compound; symmetry; case; lab value; method; result
M'-type TaTbO4; -; -; -; HSE; "D_calc 9.04 g/cm³; energy relative to competing phases -64 meV per atom"
Ge5TeSe4; C2/m; -; -; r2SCAN+rVV10; "D_calc 5.89 g/cm³; energy relative to competing phases 81 meV per atom; cohesive energy per atom 3.49 eV atom⁻¹"
wurtzite-stannite CdLi2GeS4; -; -; -; r2SCAN+rVV10; "D_calc 3.23 g/cm³; energy relative to competing phases -11 meV per atom; cohesive energy per atom 3.60 eV atom⁻¹"
ReY3C3; Cmcm; -; -; r2SCAN+rVV10; "D_calc 6.97 g/cm³; energy relative to competing phases -10 meV per atom; cohesive energy per atom 6.85 eV atom⁻¹; D(EF) 0.39 per eV per atom"
Y3Ni2GaAl8; Immm; no spin; -; r²SCAN; "D_calc 4.41 g/cm³; cohesive energy per atom 4.36 eV atom⁻¹; D(EF) 0.343 per eV per atom"
Al6PtCa; P4/mmm; -; -; r²SCAN; "D_calc 4.26 g/cm³; energy relative to competing phases 25 meV per atom; cohesive energy per atom 4.19 eV atom⁻¹; D(EF) 0.31 per eV per atom"
Sc5S7; P-1; -; -; r²SCAN; "D_calc 3.02 g/cm³; energy relative to competing phases 10 meV per atom; cohesive energy per atom 5.60 eV atom⁻¹; D(EF) 0.26 per eV per atom"
BaPr2CuO5; P4/mbm; -; -; r2SCAN+rVV10; "D_calc 7.04 g/cm³; energy relative to competing phases -34 meV per atom"
ZrHf3N4; P63/mmc; -; -; SCAN; "D_calc 12.19 g/cm³; D(EF) 0.21 per eV per atom"
ZrAgKS3; Cmc21; spin-unpolarized; -; r2SCAN+rVV10; "D_calc 4.06 g/cm³; cohesive energy per atom 4.57 eV atom⁻¹"
Ba3Ge2B6O16; P-1; -; -; r²SCAN; "D_calc 4.54 g/cm³; energy relative to competing phases -14 meV per atom; cohesive energy per atom 6.26 eV atom⁻¹"
BN; Fmm2; -; BN (zincblende, F-43m): density = 3.45 g/cm³ (298 K); r2SCAN+D4; "D_calc 2.29 g/cm³; energy relative to competing phases -1225 meV per atom"